crystal & symmetry & method & remark & theoretical energy band gap [eV] \\
\hline
tetragonal HgF$_{2}$ & P4$_{2}$/mnm & DFT-HSE06 & - & 3.37 \\
tetragonal K$_{2}$Zn$_{2}$PdO$_{4}$ & P4$_{2}$/m & DFT-HSE06 & - & 1.38 \\
tetragonal Pd$_{5}$ZnSe & P4/mmm & DFT-r2SCAN & - & 0.00 \\
alpha2-Au$_{3}$Zn & - & DFT-r2SCAN & - & 0.00 \\
trigonal GaTeI & P3m1 & DFT-HSE06 & - & 1.70 \\
Ca2Mg3H2Si2O8 & P21/c & DFT-HSE06 & - & 6.03 \\
Ba2Ge5Si3O18 & P-6 & DFT-HSE06 & - & 5.28 \\
trigonal Ca$_{3}$TeO$_{6}$ & P$\bar{3}$1c & DFT-r2SCAN & - & 3.94 \\
tetragonal Zr$_{2}$N$_{2}$Se & I4/mmm & DFT-HSE06 & - & 1.43 \\
monoclinic AgZnGaTe$_{3}$ & Cm & G0W0 with spin-orbit coupling & - & 1.00 \\
rhombohedral Na$_{2}$BaBi$_{3}$TcO$_{13}$ & R3 & DFT-HSE06 & - & 2.12 \\
orthorhombic HfSn$_{2}$O$_{6}$ & Pmmm & DFT-HSE06 & - & 3.27 \\
monoclinic TmLuO$_{2}$(O$_{2}$) & P2/m & DFT-HSE06 & 4f levels left out & 5.93 \\
orthorhombic MoIn$_{16}$Al$_{16}$Sb$_{31}$ & Cmm2 & r2SCAN+rVV10 & - & 0.42 \\
cubic BaSrCaMoO$_{6}$ & F$\bar{4}$3m & DFT-HSE06 & - & 3.44 \\
hexagonal CsZr$_{2}$N$_{3}$ & P6$_{3}$/mmc & DFT-r2SCAN & - & 1.50 \\
Rb4BaSrTh2O8 & C2/m & DFT-HSE06 & - & 4.30 \\
double perovskite Sr$_{2}$AlTaO$_{6}$ & Fm$\bar{3}$m & DFT-HSE06 & - & 5.22 \\
rhombohedral ZnMo$_{6}$S$_{14}$Cl$_{10}$ & R3m & DFT-HSE06 & - & 3.00 \\
orthorhombic Hg$_{2}$Zn$_{3}$Sn$_{5}$P$_{10}$ & Fdd2 & r2SCAN+rVV10 & - & 0.79 \\
monoclinic V$_{3}$Ni$_{10}$Zn & C2/m & DFT-HSE06 & - & 0.00 \\
hexagonal CaPd$_{3}$Be$_{2}$ & P6/mmm & DFT-r2SCAN & - & 0.00 \\
monoclinic K$_{4}$CaSi$_{2}$S$_{6}$ & C2 & DFT-HSE06 & - & 4.30 \\
Hf11N12 & R-3m & r2SCAN+rVV10 & - & 0.00 \\